r2SCAN+rVV10 predicts that a Ta_Sc center in thortveitite (scandium disilicate) (C2/m) (1 of 6 replaced) has a M_tot per cell of 2 μB and a largest local magnetic moment (spin contribution) of 0.973 μB.

DFT-LDA predicts that an orthorhombic Mn2Pt6Ni(001) slab (Fmmm) (5.8 Å thick film) (remark: not the ground state) has a net spin moment of 0.91 μB/atom.

HISS predicts that trigonal Ta5CdS12 (P31m) (middle pair) has an average DOS within approximately ±0.4 eV of the Fermi level of 0.243 states/eV per atom.

r2SCAN meta-GGA gives a Rh_Co center (16-fold site) in cubic HfCo5 (F-43m) (1 of 20 replaced) an average DOS within approximately ±0.4 eV of the Fermi level of 1.009 states/eV per atom, a spin polarisation of the electronic states near the Fermi level of -63.78 %, a M_tot per cell of 29.47 μB and a largest local magnetic moment (spin contribution) of 1.881 μB.